Relaxed structures from a DFT study of OH adsorbed on Mo(110) precovered with 1.1 PhMe per nm²

They can include metastable forms and reference structures, such as a clean host or a free molecule. Learned potentials proposed many of the starting structures, and made any amorphous part.

A slab (C14H17Mo100O), relaxed in rev-vdW-DF2 with the first 50 atoms held:
132
Lattice="13.6343 0 0 -4.5448 12.8545 0 0 0 25" pbc="T T F"
Mo 0 0 6
Mo 2.727 0 6
Mo 5.454 0 6
Mo 8.181 0 6
Mo 10.907 0 6
Mo -0.909 2.571 6
Mo 1.818 2.571 6
Mo 4.545 2.571 6
Mo 7.272 2.571 6
Mo 9.998 2.571 6
Mo -1.818 5.142 6
Mo 0.909 5.142 6
Mo 3.636 5.142 6
Mo 6.363 5.142 6
Mo 9.089 5.142 6
Mo -2.727 7.713 6
Mo 0 7.713 6
Mo 2.727 7.713 6
Mo 5.454 7.713 6
Mo 8.181 7.713 6
Mo -3.636 10.284 6
Mo -0.909 10.284 6
Mo 1.818 10.284 6
Mo 4.545 10.284 6
Mo 7.272 10.284 6
Mo 0.909 1.286 8.226
Mo 3.636 1.286 8.226
Mo 6.363 1.286 8.226
Mo 9.089 1.286 8.226
Mo 11.816 1.286 8.226
Mo 0 3.856 8.226
Mo 2.727 3.856 8.226
Mo 5.454 3.856 8.226
Mo 8.181 3.856 8.226
Mo 10.907 3.856 8.226
Mo -0.909 6.427 8.226
Mo 1.818 6.427 8.226
Mo 4.545 6.427 8.226
Mo 7.272 6.427 8.226
Mo 9.999 6.427 8.226
Mo -1.818 8.998 8.226
Mo 0.909 8.998 8.226
Mo 3.636 8.998 8.226
Mo 6.363 8.998 8.226
Mo 9.089 8.998 8.226
Mo -2.727 11.569 8.226
Mo 0 11.569 8.226
Mo 2.727 11.569 8.226
Mo 5.454 11.569 8.226
Mo 8.181 11.569 8.226
Mo -0.908 2.568 10.439
Mo 7.286 2.573 10.441
Mo 0.907 5.141 10.432
Mo 6.367 5.135 10.446
Mo 9.085 5.147 10.444
Mo 2.727 7.717 10.437
Mo -3.627 10.288 10.448
Mo -0.888 10.26 10.448
Mo 1.831 10.281 10.45
Mo 4.552 10.293 10.441
Mo 6.358 12.844 10.444
Mo 2.714 0.011 10.47
Mo 8.174 0.009 10.471
Mo 13.618 0.004 10.453
Mo 1.807 2.593 10.45
Mo 4.556 2.56 10.46
Mo 10.01 2.568 10.467
Mo -1.809 5.144 10.479
Mo 3.626 5.141 10.471
Mo 0.008 7.692 10.461
Mo 5.448 7.717 10.469
Mo 8.18 7.711 10.455
Mo 10.902 7.717 10.453
Mo 7.279 10.279 10.468
Mo 0.902 12.851 10.466
Mo 3.603 1.325 12.604
Mo 9.052 1.278 12.587
Mo 2.761 3.82 12.582
Mo 8.172 3.84 12.598
Mo 5.469 3.865 12.591
Mo 10.846 3.9 12.605
Mo 4.592 6.378 12.608
Mo 7.28 6.428 12.602
Mo 9.988 6.431 12.609
Mo -0.937 6.466 12.586
Mo -1.851 9.016 12.583
Mo 6.388 8.991 12.591
Mo 9.092 8.988 12.609
Mo -2.727 11.536 12.57
Mo 2.789 11.529 12.571
Mo 0.013 11.569 12.625
Mo 5.474 11.56 12.577
Mo 8.2 11.567 12.592
Mo 6.39 1.269 12.655
Mo 11.826 1.292 12.679
Mo 0.001 3.835 12.662
Mo 1.817 6.444 12.656
Mo 0.883 9.048 12.739
Mo 3.631 8.978 12.686
Mo 0.94 1.264 12.753
O 4.89 0.407 14.06
C 12.033 3.052 14.611
C 3.366 7.184 14.615
C 13.053 0.805 14.827
C 0.854 2.834 14.824
C -0.305 3.683 14.844
C 2.06 6.57 14.838
C 0.907 7.431 14.784
C 2.369 9.44 14.84
C 0.766 1.374 14.933
C 11.875 1.625 14.861
H 11.149 3.679 14.87
H 4.239 6.546 14.881
C 3.541 8.61 14.867
C 1.013 8.89 14.917
H 4.817 0.499 15.027
H -0.052 7.01 15.12
H 1.803 3.267 15.168
H 2.483 10.473 15.193
H 8.408 12.621 15.173
H 10.959 1.246 15.318
H -0.26 4.656 15.338
H 1.993 5.597 15.328
H 4.453 8.973 15.345
H -1.022 9.246 15.582
H 0.02 10.681 15.639
H -2.722 12.447 15.597
H 2.761 1.108 15.716
C 1.757 0.668 15.832
C 0.003 9.591 15.799
H 1.463 0.773 16.895
H 0.213 9.396 16.869

A slab (C14H17Mo100O), relaxed in rev-vdW-DF2 with the first 50 atoms held:
132
Lattice="13.6343 0 0 -4.5448 12.8545 0 0 0 25" pbc="T T F"
Mo 0 0 6
Mo 2.727 0 6
Mo 5.454 0 6
Mo 8.181 0 6
Mo 10.907 0 6
Mo -0.909 2.571 6
Mo 1.818 2.571 6
Mo 4.545 2.571 6
Mo 7.272 2.571 6
Mo 9.998 2.571 6
Mo -1.818 5.142 6
Mo 0.909 5.142 6
Mo 3.636 5.142 6
Mo 6.363 5.142 6
Mo 9.089 5.142 6
Mo -2.727 7.713 6
Mo 0 7.713 6
Mo 2.727 7.713 6
Mo 5.454 7.713 6
Mo 8.181 7.713 6
Mo -3.636 10.284 6
Mo -0.909 10.284 6
Mo 1.818 10.284 6
Mo 4.545 10.284 6
Mo 7.272 10.284 6
Mo 0.909 1.286 8.226
Mo 3.636 1.286 8.226
Mo 6.363 1.286 8.226
Mo 9.089 1.286 8.226
Mo 11.816 1.286 8.226
Mo 0 3.856 8.226
Mo 2.727 3.856 8.226
Mo 5.454 3.856 8.226
Mo 8.181 3.856 8.226
Mo 10.907 3.856 8.226
Mo -0.909 6.427 8.226
Mo 1.818 6.427 8.226
Mo 4.545 6.427 8.226
Mo 7.272 6.427 8.226
Mo 9.999 6.427 8.226
Mo -1.818 8.998 8.226
Mo 0.909 8.998 8.226
Mo 3.636 8.998 8.226
Mo 6.363 8.998 8.226
Mo 9.089 8.998 8.226
Mo -2.727 11.569 8.226
Mo 0 11.569 8.226
Mo 2.727 11.569 8.226
Mo 5.454 11.569 8.226
Mo 8.181 11.569 8.226
Mo -0.907 2.568 10.436
Mo 0.909 5.142 10.434
Mo 9.098 5.149 10.436
Mo 2.724 7.718 10.439
Mo -3.628 10.286 10.448
Mo 1.838 10.28 10.45
Mo 4.551 10.292 10.445
Mo 0.906 12.838 10.435
Mo 6.36 12.842 10.44
Mo 2.709 0.015 10.46
Mo 8.171 0.002 10.472
Mo 13.616 0 10.451
Mo 1.815 2.592 10.451
Mo 4.56 2.565 10.464
Mo 7.275 2.571 10.472
Mo 10.006 2.573 10.47
Mo -1.808 5.141 10.477
Mo 3.621 5.148 10.466
Mo 6.371 5.13 10.459
Mo 0.005 7.691 10.458
Mo 5.445 7.715 10.464
Mo 8.18 7.707 10.454
Mo 10.902 7.717 10.451
Mo -0.888 10.27 10.46
Mo 7.279 10.278 10.469
Mo 9.149 1.224 12.576
Mo 3.658 1.263 12.571
Mo 2.757 3.811 12.588
Mo 5.395 3.9 12.633
Mo 10.831 3.892 12.616
Mo 4.595 6.383 12.612
Mo 7.279 6.444 12.587
Mo 9.981 6.424 12.603
Mo -0.946 6.459 12.58
Mo -1.848 9.015 12.589
Mo 6.376 8.997 12.587
Mo 9.099 8.989 12.608
Mo -2.712 11.549 12.581
Mo 0 11.594 12.58
Mo 2.702 11.598 12.586
Mo 5.466 11.554 12.579
Mo 8.21 11.554 12.587
Mo 0.936 1.268 12.745
Mo 6.398 1.281 12.656
Mo 11.848 1.29 12.686
Mo 0.003 3.838 12.654
Mo 8.206 3.823 12.651
Mo 1.813 6.452 12.661
Mo 0.884 9.024 12.74
Mo 3.629 8.995 12.68
O 6.689 2.986 14.07
C 12.069 3.06 14.609
C 3.376 7.215 14.61
C 13.097 0.82 14.846
C 0.897 2.849 14.786
C -0.269 3.696 14.831
C 2.073 6.596 14.843
C 0.919 7.453 14.806
C 2.372 9.468 14.831
C 0.811 1.388 14.92
C 11.916 1.634 14.871
H 11.185 3.686 14.875
H 4.254 6.581 14.874
C 3.545 8.641 14.862
C 1.018 8.912 14.918
H 6.607 3.04 15.039
H 1.849 3.283 15.124
H -0.038 7.029 15.142
H 2.477 10.504 15.178
H 8.458 12.637 15.193
H 11.005 1.254 15.337
H -0.22 4.665 15.331
H 2.014 5.622 15.332
H 4.458 9.01 15.333
H 2.855 1.042 15.559
H -1.02 9.274 15.573
H 0.016 10.719 15.579
H -2.722 12.451 15.605
C 1.836 0.685 15.782
C 0.003 9.634 15.776
H 1.633 0.864 16.855
H 0.218 9.476 16.851

A slab (C14H17Mo100O), relaxed in rev-vdW-DF2 with the first 50 atoms held:
132
Lattice="13.6343 0 0 -4.5448 12.8545 0 0 0 25" pbc="T T F"
Mo 0 0 6
Mo 2.727 0 6
Mo 5.454 0 6
Mo 8.181 0 6
Mo 10.907 0 6
Mo -0.909 2.571 6
Mo 1.818 2.571 6
Mo 4.545 2.571 6
Mo 7.272 2.571 6
Mo 9.998 2.571 6
Mo -1.818 5.142 6
Mo 0.909 5.142 6
Mo 3.636 5.142 6
Mo 6.363 5.142 6
Mo 9.089 5.142 6
Mo -2.727 7.713 6
Mo 0 7.713 6
Mo 2.727 7.713 6
Mo 5.454 7.713 6
Mo 8.181 7.713 6
Mo -3.636 10.284 6
Mo -0.909 10.284 6
Mo 1.818 10.284 6
Mo 4.545 10.284 6
Mo 7.272 10.284 6
Mo 0.909 1.286 8.226
Mo 3.636 1.286 8.226
Mo 6.363 1.286 8.226
Mo 9.089 1.286 8.226
Mo 11.816 1.286 8.226
Mo 0 3.856 8.226
Mo 2.727 3.856 8.226
Mo 5.454 3.856 8.226
Mo 8.181 3.856 8.226
Mo 10.907 3.856 8.226
Mo -0.909 6.427 8.226
Mo 1.818 6.427 8.226
Mo 4.545 6.427 8.226
Mo 7.272 6.427 8.226
Mo 9.999 6.427 8.226
Mo -1.818 8.998 8.226
Mo 0.909 8.998 8.226
Mo 3.636 8.998 8.226
Mo 6.363 8.998 8.226
Mo 9.089 8.998 8.226
Mo -2.727 11.569 8.226
Mo 0 11.569 8.226
Mo 2.727 11.569 8.226
Mo 5.454 11.569 8.226
Mo 8.181 11.569 8.226
Mo 12.725 2.566 10.438
Mo 0.906 5.143 10.435
Mo 6.375 5.134 10.447
Mo 9.074 5.148 10.445
Mo 2.726 7.72 10.43
Mo 10.905 7.712 10.441
Mo -3.632 10.287 10.449
Mo 1.836 10.283 10.446
Mo 4.561 10.294 10.448
Mo 6.357 12.847 10.447
Mo 0.905 12.852 10.446
Mo 2.707 0.01 10.459
Mo 8.178 0.002 10.471
Mo 13.614 0.002 10.452
Mo 1.811 2.591 10.459
Mo 4.553 2.565 10.452
Mo 7.274 2.57 10.452
Mo 10.004 2.569 10.471
Mo -1.81 5.139 10.474
Mo 3.627 5.137 10.471
Mo 0.007 7.692 10.454
Mo 5.459 7.714 10.482
Mo 8.166 7.715 10.471
Mo -0.886 10.271 10.459
Mo 7.273 10.291 10.464
Mo 3.671 1.267 12.586
Mo 6.366 1.288 12.61
Mo 9.071 1.289 12.586
Mo 2.747 3.797 12.583
Mo 5.467 3.841 12.599
Mo 8.166 3.871 12.608
Mo 10.849 3.909 12.606
Mo 4.55 6.343 12.562
Mo 9.984 6.443 12.598
Mo -0.937 6.468 12.584
Mo -1.832 9.013 12.588
Mo 9.145 9.023 12.566
Mo -2.71 11.563 12.586
Mo -0.006 11.588 12.586
Mo 2.707 11.582 12.582
Mo 5.464 11.558 12.58
Mo 8.195 11.563 12.584
Mo 0.924 1.252 12.742
Mo 11.825 1.299 12.68
Mo 0.001 3.839 12.658
Mo 1.818 6.447 12.659
Mo 7.316 6.439 12.694
Mo 0.885 9.02 12.746
Mo 3.619 8.997 12.668
Mo 6.326 8.998 12.661
O 6.708 7.705 14.331
C 12.074 3.079 14.613
C 3.361 7.164 14.619
C 13.087 0.829 14.834
C 0.901 2.846 14.792
C -0.258 3.7 14.839
C 2.054 6.565 14.847
C 0.907 7.435 14.789
C 3.546 8.592 14.846
C 2.38 9.432 14.829
C 0.803 1.387 14.921
C 11.909 1.651 14.86
H 11.197 3.711 14.881
H 4.229 6.525 14.884
H 7.469 7.925 14.903
C 1.02 8.893 14.919
H 1.857 3.273 15.13
H -0.056 7.019 15.123
H 2.501 10.465 15.181
H 8.439 12.646 15.179
H 10.999 1.281 15.337
H -0.2 4.673 15.331
H 1.977 5.589 15.33
H 4.468 8.947 15.31
H 2.843 1.03 15.57
H -1.009 9.272 15.588
H 0.046 10.702 15.613
H -2.74 12.442 15.602
C 1.821 0.675 15.784
C 0.019 9.614 15.793
H 1.611 0.85 16.857
H 0.237 9.436 16.864

A slab (C14H17Mo100O), relaxed in rev-vdW-DF2 with the first 50 atoms held:
132
Lattice="13.6343 0 0 -4.5448 12.8545 0 0 0 25" pbc="T T F"
Mo 0 0 6
Mo 2.727 0 6
Mo 5.454 0 6
Mo 8.181 0 6
Mo 10.907 0 6
Mo -0.909 2.571 6
Mo 1.818 2.571 6
Mo 4.545 2.571 6
Mo 7.272 2.571 6
Mo 9.998 2.571 6
Mo -1.818 5.142 6
Mo 0.909 5.142 6
Mo 3.636 5.142 6
Mo 6.363 5.142 6
Mo 9.089 5.142 6
Mo -2.727 7.713 6
Mo 0 7.713 6
Mo 2.727 7.713 6
Mo 5.454 7.713 6
Mo 8.181 7.713 6
Mo -3.636 10.284 6
Mo -0.909 10.284 6
Mo 1.818 10.284 6
Mo 4.545 10.284 6
Mo 7.272 10.284 6
Mo 0.909 1.286 8.226
Mo 3.636 1.286 8.226
Mo 6.363 1.286 8.226
Mo 9.089 1.286 8.226
Mo 11.816 1.286 8.226
Mo 0 3.856 8.226
Mo 2.727 3.856 8.226
Mo 5.454 3.856 8.226
Mo 8.181 3.856 8.226
Mo 10.907 3.856 8.226
Mo -0.909 6.427 8.226
Mo 1.818 6.427 8.226
Mo 4.545 6.427 8.226
Mo 7.272 6.427 8.226
Mo 9.999 6.427 8.226
Mo -1.818 8.998 8.226
Mo 0.909 8.998 8.226
Mo 3.636 8.998 8.226
Mo 6.363 8.998 8.226
Mo 9.089 8.998 8.226
Mo -2.727 11.569 8.226
Mo 0 11.569 8.226
Mo 2.727 11.569 8.226
Mo 5.454 11.569 8.226
Mo 8.181 11.569 8.226
Mo 5.437 0 10.449
Mo 4.543 2.563 10.436
Mo -1.808 5.14 10.449
Mo 6.361 5.141 10.432
Mo 0.903 5.158 10.434
Mo 8.179 7.718 10.437
Mo -3.63 10.295 10.443
Mo 1.824 10.285 10.448
Mo -1.818 12.841 10.437
Mo 6.344 12.85 10.437
Mo 8.156 0.013 10.459
Mo 13.623 0.009 10.483
Mo -0.907 2.571 10.473
Mo 1.817 2.568 10.482
Mo 7.264 2.591 10.455
Mo 10.005 2.56 10.454
Mo 3.641 5.14 10.475
Mo 9.08 5.143 10.47
Mo -0.002 7.714 10.452
Mo 2.721 7.719 10.451
Mo 5.458 7.693 10.457
Mo 10.9 7.72 10.468
Mo -0.902 10.279 10.469
Mo 4.564 10.271 10.459
Mo 7.29 10.287 10.454
Mo 0.96 1.228 12.605
Mo 9.146 1.275 12.587
Mo 8.193 3.826 12.59
Mo 2.686 3.919 12.593
Mo 10.837 3.908 12.599
Mo -0.901 6.405 12.604
Mo 1.799 6.426 12.604
Mo 10.036 6.396 12.612
Mo 4.51 6.47 12.579
Mo -1.806 8.995 12.586
Mo 0.907 8.987 12.605
Mo 3.602 9.014 12.588
Mo -2.729 11.568 12.573
Mo 0.024 11.557 12.585
Mo 2.739 11.553 12.579
Mo 5.451 11.598 12.582
Mo 8.149 11.567 12.576
Mo 3.649 1.289 12.683
Mo 6.385 1.263 12.746
Mo 11.79 1.318 12.658
Mo 5.453 3.836 12.662
Mo -0.034 3.872 12.651
Mo 7.26 6.449 12.658
Mo 6.332 9.027 12.737
Mo 9.076 8.991 12.685
O -0.329 2.16 14.058
C 3.92 3.108 14.61
C 8.822 7.213 14.618
C 4.91 0.845 14.833
C 6.377 2.85 14.783
C 5.225 3.716 14.842
C 7.52 6.591 14.841
C 6.362 7.444 14.792
C 7.808 9.462 14.836
C 6.268 1.391 14.916
C 3.74 1.68 14.86
H 3.05 3.753 14.873
H 9.699 6.582 14.889
C 8.984 8.64 14.869
C 6.456 8.904 14.915
H -0.301 2.11 15.03
H 7.338 3.269 15.119
H 5.404 7.017 15.125
H 7.909 10.5 15.181
H 0.252 12.667 15.189
H 5.295 4.688 15.335
H 7.462 5.618 15.333
H 9.897 9.014 15.337
H 2.836 1.321 15.355
H 8.302 1.017 15.573
H 4.414 9.256 15.562
H 5.447 10.701 15.591
H 2.705 12.44 15.608
C 7.276 0.673 15.786
C 5.435 9.614 15.776
H 5.644 9.444 16.85
H 7.065 0.854 16.858
